Simulation summary

At the PBE0-D3(BJ)//ωB97X-D3(BJ) level, the gas-phase ligand exchange CuI + SiH2Cl2 → CuH + SiHCl2I (remark: not checked against measurements) shows a reaction enthalpy at 298 K of 84.6 kJ/mol.
At the PBEsol on r2SCAN geometries level, vacancy-mediated vanadium diffusion in hafnium diboride [No. 191] (occupying the Hf lattice site, associated with a missing Hf atom) (remark: not checked against measurements; may not be converged with the cell's size) shows a solute-vacancy binding energy (positive if they attract) of 0.33 eV.
At the HSE06 on r2SCAN+rVV10 geometries level, an unsupported (001) nanosheet comprising 6 cationic layers of m-Hf0.5Zr0.5O2 (P21/c) (alternating Hf/Zr layers, coverage of 4 H2O per 27 Å² surface cell on each side) (remark: not checked against measurements) shows an energy relative to the bulk monoclinic (P21/c) phase and free H2O at 0 K of -188.3 meV per cation.
According to PBEsol on HSE06 geometries, the La_{Al}–H_{i} complex in alpha-aluminum(III) oxide (charge 0, spin 1/2, about C1 symmetry, nucleus: O with 3 Al at 1.82 to 1.94 Å, 1 H at 1.97 Å and 1 La at 2.15 Å, 1.97 Å from the atom with the most spin) (remark: this charge is never the stable one) has an isotropic ¹⁷O hyperfine coupling a of -48.5 MHz, an axial ¹⁷O hyperfine coupling b (A∥ = a + 2b) of -8.61 MHz, a quadrupole coupling eQVzz/h of ¹⁷O of 3.63 MHz and a net spin on the atom (in its Voronoi cell) of 0.052 electrons.
According to LC-ωPBE-D3(BJ)/SMD//B3LYP-D4, the aqueous cleavage of the Mo-O bond of MoO2(OH)-OMoO2OH (a cluster model of MoO3) by acid hydrolysis with H3O⁺ (4 further explicit waters, etchant at 1 mol/L, hydrolysis) (remark: this method missed its lab check; the change with temperature is unreliable; the metal has fewer neighbors than in many solids, so may react far more easily than its film; the metal may hold too few waters; ωB97M-V's barriers on metals are below measured ones; forms with a further bridge, which can be much lower, were left out) has a log10 of the Eyring rate per bond in s⁻¹ (80 °C, 1 mol/L of etchant) of 4.0 and a log10 of the Eyring rate per bond in s⁻¹ (160 °C, 1 mol/L of etchant) of 3.6.
At the DFT (r2SCAN) level, Si substituting for Mo at the coincidence interface of tetragonal MoSi2(110) with TiN(001) (one antisite atom per 1.06 nm², matched at 6:12 surface cells, rotated by 1.7°, TiN strained by 2.7% and -3.8%) (remark: not checked against measurements; an idealized interface, with no sites tried inside the TiN) shows a segregation energy from a substitutional site in bulk MoSi2 (negative if bound) (most stable site) of -3.36 eV.
According to HISS, Tc_{Al} in aluminium nitride (net magnetization 4 μB (q = 0), 5 μB (q = -1), metastable geometry for q = 0) has a mass-weighted displacement ΔQ between the charge states (0/-1) of 1.98 amu^½ Å and a largest displacement of an atom between the charge states (0/-1) of 0.27 Å.
At the transition-state theory on HSE06//r2SCAN+rVV10 with r2SCAN+rVV10's prefactor level, a single Al adatom on Si(100)-(2×1), with one OH and one H on each dimer, and every OH on the same side of the row (remark: the same calculation in r2SCAN+rVV10 missed its lab check on barriers; the adatom is only metastable, as it can react with the surface; may depend on the cell and k-mesh) shows a rate per path of hopping in the easiest direction (25 °C) of 1600 s⁻¹, a rate per path of hopping in the easiest direction (100 °C) of 140000 s⁻¹, a rate per path of hopping in the easiest direction (250 °C) of 2.3e+07 s⁻¹ and a rate per path of hopping in the easiest direction (400 °C) of 4e+08 s⁻¹.